Computed values

Q: What does DFT-HSE06 give for Na2Co3Cl8 [R-3m]?
A: The calculated smallest valence-to-conduction band separation at the same k-point is 4.32 eV.

Task: estimate the DFT-HSE06 result for GdMo16O44 [P1].
Answer: calculated smallest valence-to-conduction band separation at the same k-point 0.62 eV

Q: What does DFT-HSE06 give for Ca2YAgS4 [P2/m]?
A: The calculated smallest valence-to-conduction band separation at the same k-point is 2.43 eV and the calculated band gap including spin-orbit coupling is 1.95 eV.

Task: estimate the DFT-HSE06 result for Cs5CoO2Te [P4/mmm].
Answer: calculated smallest valence-to-conduction band separation at the same k-point 1.93 eV and calculated band gap including spin-orbit coupling 1.89 eV

Q: What does DFT-HSE06 give for brownmillerite-type La2Co2O5?
A: The calculated smallest valence-to-conduction band separation at the same k-point is 3.28 eV.

Q: What does DFT-HSE06 give for Ba3SrS4 [Cmmm]?
A: The calculated smallest valence-to-conduction band separation at the same k-point is 3.15 eV and the calculated band gap including spin-orbit coupling is 3.08 eV.

Q: What does DFT-HSE06 give for La2SnO2S3 [Pnma]?
A: The calculated smallest valence-to-conduction band separation at the same k-point is 2.84 eV, the calculated band gap including spin-orbit coupling is 2.79 eV and the calculated Eg^dir (with SOC) is 2.79 eV.

Task: estimate the DFT-HSE06 result for Cs2RbYBr6 [P21/c].
Answer: calculated smallest valence-to-conduction band separation at the same k-point 5.82 eV and calculated band gap including spin-orbit coupling 5.69 eV

Q: What does GW (G0W0@r2SCAN) give for ordered CdTe0.25Se0.75 [P-43m]?
A: The calculated smallest valence-to-conduction band separation at the same k-point is 1.59 eV, the Z factor at the valence band edge is 0.77, the Z(CBM) is 0.80, the calculated band gap including spin-orbit coupling is 1.43 eV and the calculated Eg^dir (with SOC) is 1.43 eV.

Task: estimate the DFT-HSE06 result for Tl2BeBr4 [P21/m].
Answer: calculated smallest valence-to-conduction band separation at the same k-point 4.21 eV, calculated band gap including spin-orbit coupling 3.80 eV and calculated Eg^dir (with SOC) 3.89 eV

Q: What does r2SCAN+rVV10 give for SrGa4Te7 [Pmn21]?
A: The calculated smallest valence-to-conduction band separation at the same k-point is 1.47 eV and the calculated band gap including spin-orbit coupling is 1.27 eV.

Task: estimate the DFT-HSE06 result for C4H14MnN8O6 [P-1].
Answer: calculated smallest valence-to-conduction band separation at the same k-point 2.18 eV

Q: What does DFT-HSE06 give for ordered BaI0.5Cl1.5 [P-4m2]?
A: The calculated smallest valence-to-conduction band separation at the same k-point is 5.50 eV, the calculated band gap including spin-orbit coupling is 5.29 eV and the calculated Eg^dir (with SOC) is 5.29 eV.

Task: estimate the DFT-HSE06 result for CsZn2CrBr8 [R-3].
Answer: calculated smallest valence-to-conduction band separation at the same k-point 2.43 eV

Q: What does DFT-HSE06 give for Na2FeRhO4 [P2/m]?
A: The calculated smallest valence-to-conduction band separation at the same k-point is 2.33 eV.

Task: estimate the DFT-r2SCAN result for Li3Cu2F7 [Cmc21].
Answer: calculated smallest valence-to-conduction band separation at the same k-point 1.35 eV